Computed values

Ca₂In₂Se₅ in P3̄m1
functional: DFT (LDA)
volume: 26.9 Å³ per atom

Pt3Cd in Pm-3m
functional: PET-MAD-S 1.6 (machine-learned potential)
remark: without LO-TO splitting
highest zone-center phonon frequency: 185 cm⁻¹